Computed values

Crystal; System; Functional; Magnetic moment summed over the atomic spheres of the GeH2 at 13.99 fs [Bohr magnetons]; Magnetic moment summed over the atomic spheres of the GeH2 at 29.39 fs [Bohr magnetons]; Magnetic moment summed over the atomic spheres of the GeH2 at 49.17 fs [Bohr magnetons]; Magnetic moment summed over the atomic spheres of the GeH2 at 76.61 fs [Bohr magnetons]; Magnetic moment summed over the atomic spheres of the GeH2 at 117.66 fs [Bohr magnetons]; Magnetic moment summed over the atomic spheres of the GeH2 at 166.52 fs [Bohr magnetons]
Si0.5Ge0.5(100)-(2×1), with one H on each dimer atom, then modified (added HCl: 1.6 per nm²); recoil ejection of GeH2 from the surface, kick along the outward normal to the group GeH2 as a whole, which has 1 Ge-Ge and 1 Ge-Si bonds to the surface and whose Ge lies 1.82 Å below the highest atom, 1.22 nm² cell at 0 K, one trajectory after a recoil of 5.786 eV; r²SCAN molecular dynamics; 0.00; 0.00; 0.00; 0.00; 0.00; 0.00